Calculated properties

HISS run on Cs2NaYCl6 (Fm-3m), Se substituting for Cl, 1 in 24 (remark: doubtful: the run may have ended in a false, metastable or unconverged electronic or spin state) finished: theoretical widest band gap in the vicinity of the Fermi level = 4.510 eV, theoretical ε(lowest unoccupied) − ε(highest occupied) = 0.000 eV
PBEsol run on ordered HfSn0.5Ge0.5O4 (Cmm2), lead incorporated on the tin sublattice, 1 in 4 finished: theoretical widest band gap in the vicinity of the Fermi level = 1.936 eV, theoretical ε(lowest unoccupied) − ε(highest occupied) = 1.936 eV